First-principles data

Task: estimate the B1WC result for ZnK2CdF6 (zinc potassium cadmium fluoride) in #123 (at 3 GPa).
Answer: calculated min. direct gap 6.823 eV

Q: What does M08-SO give for pyrochlore Bi2Sn2O7 in #227 (+2% uniaxial strain along [110], other dimensions held)?
A: The strong-absorption edge at α = 10 × 10⁴ cm⁻¹ is 7.086 eV, the optical reflectivity at a wavelength of 589 nm is 11.44 %, the real part of the complex refractive index at 589 nm is 2.022, the extinction coefficient at 589 nm is 0.000, the real part of the complex refractive index at 193 nm is 2.561 and the extinction coefficient at 193 nm is 0.000.

Q: What does HSE06 hybrid DFT give for the Hf-Mn-Rh compound Hf2MnRh in #123 (remark: doubtful)?
A: The mean Fermi velocity ⟨vF⟩ is 6.143 10⁵ m/s.

Task: estimate the r2SCAN meta-GGA result for KBe4As3 (potassium beryllium arsenide) in #123.
Answer: calculated band gap 0.81 eV

Q: What does r2SCAN meta-GGA give for the Pd-Ag-Sn compound Pd2AgSn in #123 (remark: doubtful: it relaxed to a cell whose proportions differ from the given one's by over 8%)?
A: The DOS near EF (about ±0.2 eV) is 0.492 states/eV per atom, the mean Fermi velocity ⟨vF⟩ is 5.680 10⁵ m/s, the arithmetic mean of the Voigt and Reuss shear moduli is 25.92 GPa, the modulus of elasticity (Hill average) is 73.13 GPa, the elastic constant C11 is 194.9 GPa and the elastic constant C12 is 76.29 GPa.

Q: What does rev-vdW-DF2 give for TaMo2S3Se3 in Cm?
A: The volume is 19.5 Å3/atom.

Task: estimate the HSE06 hybrid DFT result for Fe2CuAlC (iron copper aluminum carbide) in #123.
Answer: DOS near EF (about ±0.2 eV) 0.302 states/eV per atom, electron spin polarization in an energy window around EF -40.03 % and maximum local spin moment 2.620 μB

Task: estimate the PBEsol0 result for SnSiO4 in #149 (-1.5% biaxial strain in the (0001) plane) (remark: doubtful: the cell's symmetry or starting geometry may have kept it from a lower structure).
Answer: calculated min. direct gap 4.409 eV